First-principles data

DFT (r2SCAN) predicts that V_O + H near the interface of a-La2O3 on a-HfO2 (z = 0.5 Å into amorphous HfO2, with z = 0 at interface 1) (remark: one site in one model; a lower structure may be missing; the passivant doesn't stay bonded at the defect; binding against interstitial H probably comes from the glass's unlike sites, not an attraction; includes a wider rearrangement of the stack; not checked against measurements) has a binding energy (positive if bound) relative to interstitial H 3.5 Å into the amorphous HfO2 (Fermi level at mid-gap of amorphous La2O3) of 0.72 eV.